Q: What does HSE06 give for the (110) surface of TiMnIrGe [F-43m] (8.4 Å film)?
A: The net moment is 0.50 μB per atom.

Task: estimate the PET-MAD-S 1.6 (machine-learned potential) result for Zr3GeS2Se6 [P1] (remark: doubtful: it includes the strain energy of another functional's geometry).
Answer: energy of formation -1.22 eV per atom

Q: What does r²SCAN+rVV10 give for a 2D slab of Hf2Pt3S7Se3 [Cm] (thickness 1 layer)?
A: The hole mass (harmonic mean over directions) is 0.255 m_e.

Task: estimate the r²SCAN+SOC result for a neutral missing S atom (VS) (site 8 of 8) in zirconium tungsten molybdenum sulfide ZrWMo2S8 [P3m1] (36-atom host supercell, chemical potentials taken from the elemental phases) (remark: doubtful: it includes the strain energy of another functional's geometry).
Answer: defect formation energy 2.43 eV

Q: What does PBEsol give for a neutral missing Ag atom (VAg) in silver aluminum telluride AgAl2Te4 [P-42m] (28-atom host supercell, chemical potentials taken from the elemental phases)?
A: The defect formation energy is -0.17 eV.

Task: estimate the r²SCAN+SOC result for the nickel indium tin sulfide Ni3InSnS2 [R-3m].
Answer: density of states within about 0.4 eV of the Fermi level 0.440 states/eV per atom

Task: estimate the PBEsol result for a Ge atom occupying a Si lattice site (GeSi) in samarium copper silicide SmCu2Si2 [C2/m] (1 of 12 replaced).
Answer: lattice constant a 5.687 Å, lattice constant b 9.826 Å, lattice constant c 4.023 Å, mean distance from the doped site to its 5 nearest neighbours 2.435 Å and change in volume per atom 0.601 %

Q: What does LDA give for neutral In on the Sc site (InSc) (site 3 of 3) in scandium indium gallium nitride Sc3InGa2N6 [Amm2] (24-atom host supercell, chemical potentials taken from the elemental phases) (remark: doubtful: it includes the strain energy of another functional's geometry)?
A: The defect formation energy is 4.37 eV.